amorphous InGaZnO4 of low density (4.75 g/cm³), O atom (bonded to 1 In, 1 Ga and 1 Zn at 1.81 to 2.09 Å), defect-free, quenched sample 2 / r²SCAN (remark: such values missed their lab check; a learned potential made the glass) / ¹⁷O C_Q 5.61 MHz / electric field gradient asymmetry parameter 0.19